Calculated properties

Task: estimate the r²SCAN result for ruthenium at the nickel position (RuNi) in cubic NiSi2 (Fm-3m, #225) (remark: not checked against measurements).
Answer: isotropic principal value of the elastic dipole (positive if it expands the crystal) 3.4 eV